Simulation summary

Q: What does PET-OMat-S (machine-learned potential) give for Sr₂RuFeO₆ (C2/m, No. 12)?
A: The V/N is 12 Å3/atom.

Task: estimate the MACE-MPA-0 (machine-learned potential) result for Sc₃YSe₃S₃ (R3, No. 146).
Answer: V/N 24 Å3/atom

Q: What does HSE06 give for Hf₅Zn₂Al (I4/mmm, No. 139)?
A: The V/N is 19 Å3/atom.

Task: estimate the PBEsol result for LiSeAsS (Cm, No. 8) (biaxial ε∥ = -0.5%, (100) plane).
Answer: V/N 19 Å3/atom